First-principles data

NaSrZn2F8 (I-4) by DFT-r2SCAN => net magnetic moment μ 0.08 μB per atom
V2Fe4GeSi (P4/mmm) by DFT-r2SCAN => net magnetic moment μ 0.00 μB per atom
CuMnZrS4 (Imma) by DFT-r2SCAN => net magnetic moment μ 0.57 μB per atom
CePdPb (P-62m) by DFT-r2SCAN => net magnetic moment μ 0.36 μB per atom
Mn3OF5 (P-1) by r²SCAN+U => net magnetic moment μ 1.56 μB per atom
Fe6Si5 (C2/m) by DFT-r2SCAN => net magnetic moment μ 0.98 μB per atom
Ba5Zn5Ga2 (C2/m) by DFT-r2SCAN => net magnetic moment μ 0.06 μB per atom
CoC4N2H4Cl2 (Cmmm) by r²SCAN+rVV10 => net magnetic moment μ 0.00 μB per atom